First-principles data

Within transition-state theory with Eckart tunneling on PW6B95-D3(BJ)//ωB97X-D3(BJ), the gas-phase protolysis Ru(dmpd)2 + HI → Ru(dmpd)I + Hdmpd (Hdmpd: 2,4-dimethyl-1,3-pentadiene, dmpd: 2,4-dimethylpentadienyl) (remark: the same calculation in ωB97M-V missed its lab check on rates) is found to have a log₁₀ of the rate coefficient in cm³ molecule⁻¹ s⁻¹ at 100 °C in the high-pressure limit of -14.6, a log₁₀ of the rate coefficient in cm³ molecule⁻¹ s⁻¹ at 200 °C in the high-pressure limit of -14.4, a log₁₀ of the rate coefficient in cm³ molecule⁻¹ s⁻¹ at 300 °C in the high-pressure limit of -14.3 and a log₁₀ of the rate coefficient in cm³ molecule⁻¹ s⁻¹ at 400 °C in the high-pressure limit of -14.3.

Within transition-state theory with Eckart tunneling on r2SCAN-D4//ωB97X-D3(BJ), the gas-phase abstraction Rh(EtCp)(CO)2 + Br → Rh(cyclo[C(CHCH3)CHCHCHCH])(CO)2 + HBr (remark: not checked against measurements; the pair may be trapped as a complex) is found to have a log₁₀ of the rate coefficient in cm³ molecule⁻¹ s⁻¹ at 100 °C in the high-pressure limit of -9.5, a log₁₀ of the rate coefficient in cm³ molecule⁻¹ s⁻¹ at 200 °C in the high-pressure limit of -9.5, a log₁₀ of the rate coefficient in cm³ molecule⁻¹ s⁻¹ at 300 °C in the high-pressure limit of -9.5 and a log₁₀ of the rate coefficient in cm³ molecule⁻¹ s⁻¹ at 400 °C in the high-pressure limit of -9.5.

TaHBr₄ + SiH₄ → TaH₂Br₃ + SiH₃Br (gas-phase ligand exchange) was studied in transition-state theory with Eckart tunneling on PW6B95-D3(BJ)//ωB97X-D3(BJ) (remark: not checked against measurements), where its log₁₀ of the rate coefficient in cm³ molecule⁻¹ s⁻¹ at 100 °C in the high-pressure limit equals -24.8, its log₁₀ of the rate coefficient in cm³ molecule⁻¹ s⁻¹ at 200 °C in the high-pressure limit equals -22.4, its log₁₀ of the rate coefficient in cm³ molecule⁻¹ s⁻¹ at 300 °C in the high-pressure limit equals -20.9 and its log₁₀ of the rate coefficient in cm³ molecule⁻¹ s⁻¹ at 400 °C in the high-pressure limit equals -19.7.

Within transition-state theory with Eckart tunneling on PW6B95-D3(BJ)//ωB97X-D3(BJ), the gas-phase reaction SiHI₂NH₂ + NH₃ → SiI₂(NH₂)₂ + H₂ (remark: the same calculation in ωB97M-V missed its lab check on rates) is found to have a log₁₀ of the rate coefficient in cm³ molecule⁻¹ s⁻¹ at 100 °C in the high-pressure limit of -31.3, a log₁₀ of the rate coefficient in cm³ molecule⁻¹ s⁻¹ at 200 °C in the high-pressure limit of -27.9, a log₁₀ of the rate coefficient in cm³ molecule⁻¹ s⁻¹ at 300 °C in the high-pressure limit of -25.6 and a log₁₀ of the rate coefficient in cm³ molecule⁻¹ s⁻¹ at 400 °C in the high-pressure limit of -23.9.